Simulation summary

Task: estimate the CHGNet 0.3.0 (machine-learned potential) result for rhombohedral BaSrHf₂O₆ in R3, rhombohedral (under 10 GPa).
Answer: mean atomic volume 14.4 Å³/atom

Q: What does AK13 give for tetragonal Hg₂SSe in I4̄2d, tetragonal?
A: The theoretical band-gap energy is 0.22 eV.